Calculated properties

## Bi2SeTe2, sheet
DFT (PBE) results
electron affinity: 4.6 eV

## magnesium bromide, sheet
PBE+D3(BJ) results
electron affinity: 2.7 eV

## Bi3SbTe6, sheet
HSE06@PBE results
electron affinity: 4.3 eV

## SnZrF6, sheet, biaxial in-plane strain ε = -1%
HSE06@PBE results
electron affinity: 1.3 eV

## InSbSeTe2, sheet
DFT (PBEsol) results
remark: doubtful
electron affinity: 4.3 eV

## gallium telluride, sheet
DFT (PBEsol) results
electron affinity: 3.8 eV

## Ga4Te2SeS, sheet
HSE06@PBE results
remark: doubtful
electron affinity: 3.5 eV

## ScSb3Se2Te4, sheet
HSE06 hybrid DFT results
remark: doubtful
electron affinity: 3.9 eV